Computed values

formula & space group & system & method & remark & r2SCAN+U phonon thermal conductivity in the b direction at 300 K from the Boltzmann transport equation with one element's atomic mass changed [W/(m·K)] & lattice thermal conductivity along the c axis at 300 K (BTE, r2SCAN+U, one element's mass altered) [W/(m·K)] \\
\hline
monoclinic Ag$_{2}$Mg$_{2}$Fe(AsO$_{4}$)$_{3}$ & C2/c & temperature: 300, mass of: As, mass: 31.0 & Boltzmann equation in r2SCAN+U, with As's mass set to 31 & without scattering by spins & 1.26 & 2.17 \\